formula & space group & system & functional & remark & result & measured \\
\hline
Sr2MnO3Cl & P4/nmm & (100) surface, 7.7 Å thick & LDA & - & ionization potential 3.5 eV & - \\
ordered LaIr2As0.5P1.5 & P-4m2 & lead on the arsenic site, site fraction 1/4 & r2SCAN+SOC & - & near-Fermi-level density of states (DOS, window half-width ≈ 0.4 eV) 0.469 states/eV per atom & - \\
Ta2Mn3Ge & P6_3/mmc & neutral vacancy on the germanium sublattice, 36-atom host supercell & HSE06 & - & near-Fermi-level density of states (DOS, window half-width ≈ 0.4 eV) 0.498 states/eV per atom; DOS spin polarization near E_F 0.83 %; total spin magnetic moment of the cell 39.7 μB; largest local magnetic moment (spin contribution) 3.458 μB & - \\
rubidium hexafluorobismuthate (RbBiF6) & R-3 & (11-20) surface, 11.7 Å thick & HISS & - & ionization potential 12.3 eV & - \\
Ca4AuSnN2 & Amm2 & (010) surface, 5.2 Å film & optB88-vdW & - & near-Fermi-level density of states (DOS, window half-width ≈ 0.2 eV) 0.406 states/eV per atom & - \\
NbRuCo & - & thin (11-20)-oriented layer, with a thickness of about 8 Å & PBEsol & - & a-axis length 5.269 Å; unit cell dimension b 7.274 Å; mean nearest-neighbour (NN) spacing 2.450 Å; thickness d from the bottommost to the topmost atom 6.250 Å & - \\
PtCu6 & I4/mmm & - & MEAM (force field) & doubtful: it relaxed to a cell whose proportions differ from the given one's by over 8% & softest optical mode frequency at q = 0 (negative if unstable) 65.83 cm-1 & - \\
ordered Hf0.5ZrTi0.5MoO6 & P1 & - & PBEsol & - & net spin moment 0.2 μ_B/atom & - \\
BaMn2Ge2 & I4/mmm & - & HSEsol & - & computed E_gap 0.0 eV & - \\
Chevrel phase Mo6CdS8 & - & selenium on the sulfur site (next to 1 Cd and 3 Mo), site fraction 1/16 & GAM & - & near-Fermi-level density of states (DOS, window half-width ≈ 0.4 eV) 0.570 states/eV per atom & - \\
CaGeO3 perovskite & Pnma & (001) surface, 5.3 Å film & PBEsol & - & computed E_gap 2.5 eV & - \\
Sr5Al5Sn & P-6m2 & neutral vacancy on the strontium sublattice (16-fold site), 44-atom host supercell & HSE12s & - & near-Fermi-level density of states (DOS, window half-width ≈ 0.4 eV) 0.401 states/eV per atom & - \\
MgNi2Sb & Fm-3m & Pb substituting for Sb, 1 in 8 & LAK & - & near-Fermi-level density of states (DOS, window half-width ≈ 0.4 eV) 0.440 states/eV per atom & - \\
SrAg2Zn2 & P4/nmm & (100) surface, 6.7 Å thick & HISS & doubtful: it includes the strain energy of another functional's geometry & specific surface energy 0.7 J/m² & - \\
CaCuBi & P31m & neutral antisite bismuth on the calcium sublattice, 27-atom host supercell, chemical potentials taken from the elemental phases & rev-vdW-DF2 & doubtful: it includes the strain energy of another functional's geometry & E_f 2.9 eV & - \\
Co9AgCu2 & C2/m & Au substituting for Cu, 1 in 8 & PET-OMat-S (machine-learned potential) & - & ΔE_sub 0.2 eV & - \\
β-beryllium monoxide & - & - & HSE06 & - & computed E_gap 9.2 eV & BeO (P63mc): band gap 10.6 eV \\
Pt8Cu3AgGa4 & Immm & - & SG4 & doubtful: it includes the strain energy of another functional's geometry & E_f -0.5 eV per atom & - \\
CoNiSi4 & Pmmn & Al substituting for Co, 1 in 4 & r2SCAN & - & a-axis length 3.829 Å; unit cell dimension b 5.436 Å; c-axis length 7.644 Å; mean dopant-site bond length (CN = 8) 2.484 Å; volumetric strain based on volume per atom 4.988 % & - \\
hexagonal Gd2O2S & P-3m1 & (10-11) surface, 5.9 Å film & PBEsol & - & net spin moment 2.8 μ_B/atom & - \\
CoCuAl3 & R3m & neutral Al vacancy (next to 9 Al and 3 Cu), 35-atom cell, from the pure elements & r2SCAN & doubtful & E_f 1.0 eV & - \\
4H-cadmium dibromide & - & - & mTASK & doubtful & orientationally averaged effective hole mass (harmonic average) 1.360 m_0 & - \\
Ti4FeZn & P4/mmm & neutral vacancy on the iron sublattice, 24-atom host supercell, chemical potentials taken from the elemental phases & optB86b-vdW & doubtful: it includes the strain energy of another functional's geometry & E_f 1.8 eV & - \\
D022 TiAl3 & I4/mmm & Pt substituting for Al (site 2 of 2), 1 in 27 & r2SCAN & - & ΔE_sub -0.8 eV & - \\